DFT results

Calculations on magnesium carbonate (Pnma) with r²SCAN yield a volumetric mass density of 2.92 g cm⁻³, a ΔE vs. competing phases of 41 meV atom⁻¹ and a cohesive energy Ec of 5.74 eV atom⁻¹. Experimentally, MgCO3 (R-3c) has a cohesive energy of 2707.7 kJ/mol (298 K). Experimentally, MgCO3 (magnesite, R-3c) has a density of 3 g/cm³ (specific gravity).

With r2SCAN+rVV10, we obtain for KAuCl3 (I4/mmm) a volumetric mass density of 4.13 g cm⁻³, a ΔE vs. competing phases of 37 meV atom⁻¹ and a cohesive energy Ec of 2.93 eV atom⁻¹.